Calculations on GeP2 (P-42_1m) with LDA yield a formation energy of -0.01 eV per atom.

With HSE06, we obtain for CaY2ThO6 (P-3m1) a formation energy of -3.56 eV per atom.

Calculations on Ba2SrZr2O7 (C2/m) with r2SCAN yield a formation energy of -3.47 eV per atom.

With r²SCAN+U, we obtain for Na2NiFe2O5 (P2/m) a formation energy of -1.67 eV per atom.

Calculations on Ta2RhB2 (P4/mnc) with PBE yield a formation energy of -0.68 eV per atom.

Calculations on B2O3 (P3_2) with r²SCAN0 yield a formation energy of -2.58 eV per atom. Experimentally, B2O3 (phase not stated) has a formation enthalpy of -302 kcal/mol (298 K, crystalline).

With r2SCAN, we obtain for Li2CuSn (F-43m) a formation energy of -0.33 eV per atom.

Calculations on CaMg2Bi2 (P-3m1) with PBE yield a formation energy of -0.56 eV per atom.

With r²SCAN+D4, we obtain for NH3S2O6 (P1) (spin polarization neglected) a formation energy of -1.00 eV per atom.

Calculations on ZrSnSe4 (Imm2) with optB86b-vdW yield a formation energy of -0.85 eV per atom.

Calculations on PaUTc2 (Fm-3m) with r2SCAN yield a formation energy of -0.07 eV per atom.

Calculations on CoFe3O6 (R3) with r²SCAN+rVV10 yield a formation energy of -1.60 eV per atom.

Calculations on Pt2Ga (Pnma) with PBE yield a formation energy of -0.53 eV per atom.

With r²SCAN+rVV10, we obtain for BaSrI4 (I41/amd) a formation energy of -1.97 eV per atom.

With PBE, we obtain for Li2AuBi (F-43m) a formation energy of -0.45 eV per atom.

With r²SCAN+U, we obtain for Li2OsVO6 (R3) a formation energy of -1.96 eV per atom.